Within ωB97X-D3(BJ), the product complex of the vapor-phase ligand redistribution AlF₃ + SnCl₄ → AlClF₂ + SnCl₃F (in the singlet electronic state) is found to have a Al-F distance (bond that the reaction breaks) of 1.80 Å, a Al-F Mayer bond order (bond that the reaction breaks) of 0.63, a Sn-Cl distance (bond that the reaction breaks) of 4.48 Å, a Sn-Cl Mayer bond order (bond that the reaction breaks) of 0.00, a Al-Cl distance (bond that the reaction forms) of 2.07 Å and a Al-Cl Mayer bond order (bond that the reaction forms) of 1.24.